With r2SCAN+rVV10, we obtain for Cd3PbCl8 (space group #166) an average volume per atom of 26 Å³ per atom. Calculations on Y5Si4 (space group #14) with r2SCAN yield a logarithmic derivative of the magnetic moment with respect to volume of 1.11 and a bulk modulus −V(∂P/∂V) of 73.4 GPa. Calculations on Sn6Ni6Sc (space group #191) with r2SCAN yield a Drude plasma frequency of 3.00 eV, a r.m.s. Fermi speed of 3.69 ×10⁵ m/s, a ρ·λ of 22.0 ×10⁻¹⁶ Ω m², a lowest plasma frequency ωp of 2.71 eV, a ħω_p (max) of 3.53 eV and a ρ0λ along the best axis of 18.9 ×10⁻¹⁶ Ω m². Calculations on Tutton salt Cs2Mn(SeO4)2·6H2O with r2SCAN+U yield a density-of-states mass of conduction electrons of 0.39 m0, a 300 K effective density of conduction-band states NC of 6.2e+18 per cm³, an energy of the next same-spin conduction band above the lowest conduction band of 0.53 eV, an energy distance to the bottom of the conduction band of opposite spin of 0.06 eV, a valence band DOS mass of 11 m0 and a Nv at 300 K of 8.8e+20 per cm³.